Simulation summary

The etch step (*O)3Si(OH) + HCl(g) → (*O)3SiCl + H2O(g) (HCl replacing OH) on amorphous SiO2 with 1.4 free OH per nm² (at the Si that starts bonded to O at 1.62, O at 1.63, O at 1.65 and O at 1.66 Å, whose 1.62 Å bond breaks, 1.45 nm² cell) was studied in r2SCAN+rVV10 (remark: one patch of a glass that a learned potential made; one site of one small amorphous model; the surface is metastable, as it has a lower form), where its zero-point correction to the activation barrier (from the adsorbed state) equals 0.04 eV, its zero-point correction to the transition-state energy (relative to the separated reactants) equals 0.08 eV, its zero-point correction to the adsorption energy before reaction equals 0.05 eV and its zero-point correction to the reaction energy (from the separated reactants to the separated products) equals 0.05 eV.
Within r2SCAN+rVV10, the reaction SiH3CH3(g) → SiH2CH3* + H* (dissociative adsorption) at two top atoms that surface each other across a trough (bare Si and bare Si) on otherwise H-saturated Si(110) (surface supercell of 1.25 nm²) is found to have a zero-point correction to the activation barrier (from the adsorbed state) of -0.02 eV, a zero-point correction to the transition-state energy (relative to the separated reactants) of 0.01 eV, a zero-point correction to the adsorption energy before reaction of 0.03 eV and a zero-point correction to the reaction energy (from the separated reactants to the product) of 0.06 eV.
The etch step (*Ge)(*Si)GeCl2 + HCl(g) → (*Si)GeCl3 + *GeH (HCl breaking the Ge-Ge back bond; once the site has reacted with 1 Cl2) on Si0.5Ge0.5(100)-2×1 with one Cl saturating the dangling bond of each dimer atom (at the Ge that starts bonded to Cl at 2.18, Cl at 2.27, Si at 2.44 and Ge at 2.52 Å, whose 2.52 Å bond breaks, 1.22 nm² cell) was studied in r2SCAN+rVV10 (remark: includes the strain of a crowded layer; one random arrangement of the alloy), where its zero-point correction to the activation barrier (from the adsorbed state) equals -0.02 eV, its zero-point correction to the transition-state energy (relative to the separated reactants) equals 0.00 eV, its zero-point correction to the adsorption energy before reaction equals 0.03 eV and its zero-point correction to the reaction energy (from the separated reactants to the product) equals 0.06 eV.